Crystal, Space group, System, Method, Remark, Result
Sn3ZrS8, "P2/m, No. 10", "two-dimensional structure, 2 layers", LDA, -, electron affinity (EA) 6.17 eV
Mg3MnTe4, P-4m2, "neutral H interstitial, 32-atom cell", LDA, -, total spin magnetic moment of the cell 1 μ_B; maximum local spin moment 3.864 μ_B
(10-10)-oriented TaVC2 surface, "R-3m, No. 166", 4.4 Å film, rev-vdW-DF2, doubtful: it includes the strain energy of another functional's geometry, specific surface energy 4.02 J/m²
Zn2HgBeTe4, "Pm, No. 6", -, revPBE, -, calculated maximum gap around the Fermi energy 0.988 eV; calculated E_gap (HOMO-LUMO) 0.988 eV
(11-20)-oriented ordered Ge0.5Si0.5C surface, "R3m, No. 160", "4.7 Å film, hydrogen-capped", BLYP+D3, -, electron affinity (EA) 1.66 eV
ZnHgSTe, "R3m, No. 160", "Hg-site In, 1 in 7", LDA, doubtful: it includes the strain energy of another functional's geometry, substitution energy E_sub -0.14 eV
perovskite AlTi3C, -, -, r2SCAN, -, average DOS within approximately ±0.4 eV of the Fermi level 0.632 states/eV per atom
HfZrCu2Si4, P4mm, -, PBEsol, doubtful, average DOS within approximately ±0.4 eV of the Fermi level 0.346 states/eV per atom